Computed values

Task: estimate the r²SCAN result for the Zn$_{5}$Mn$_{2}$(110) surface (space group No. 15) (slab thickness = 8.6 Å) (remark: not the ground state).
Answer: work function 4.33 eV

Task: estimate the r²SCAN result for the PtV$_{2}$Si$_{2}$(100) surface (space group No. 127) (slab thickness = 12.4 Å) (remark: doubtful).
Answer: work function 4.08 eV

Task: estimate the GGA-PBEsol result for the RuBa$_{2}$O$_{2}$Se$_{2}$(010) surface (space group No. 12) (slab thickness = 10.0 Å).
Answer: work function 2.79 eV

Q: What does r²SCAN give for the Hf$_{3}$Si$_{2}$(101) surface (space group No. 127) (slab thickness = 4.8 Å)?
A: The work function is 3.74 eV.

Q: What does GGA-PBEsol give for the ZrScSi(100) surface (space group No. 129) (slab thickness = 16.0 Å)?
A: The work function is 3.45 eV.

Task: estimate the HSE result for the Au$_{2}$Sc$_{3}$Mg(110) surface (space group No. 123) (slab thickness = 9.7 Å).
Answer: work function 3.86 eV

Task: estimate the HSE result for the Pt$_{2}$SrSi(11$\bar{2}$0) surface (space group No. 180) (slab thickness = 7.2 Å).
Answer: work function 3.69 eV

Q: What does HISS give for the (010) surface of Ba3CaMg (space group Cmcm) (12.1 Å film)?
A: The work function is 2.36 eV.